Computed values

According to r2SCAN+rVV10, a surface In atom (bonded to 3 As, and to Cl of the adsorbate; 0.3 Å below the adsorbate-free surface's top heavy atom) beside reacted HCl (split into Cl (on In) and H (on As)) on clean In<sub>0.5</sub>Ga<sub>0.5</sub>As(110) surface (coverage 0.69 per nm²) (remark: the alloy is an ordered stand-in; other products may be lower) has a shortest In–As bond length of 2.63 Å, a maximum bond distance r<sub>max</sub>(In–As) of 2.66 Å and an In–Cl(ads) bond length of 2.42 Å.